{"compound": "γ-CuI", "method": "vdW-DF-cx", "TO phonon at Γ [cm⁻¹]": 139, "observed": "zone-centre TO phonon 124 cm⁻¹ (zincblende)"}
{"compound": "fluorite-type SrCl2", "method": "LDA", "TO phonon at Γ [cm⁻¹]": 155, "observed": "zone-centre TO phonon 141 cm⁻¹ (fluorite, single crystal, infrared)"}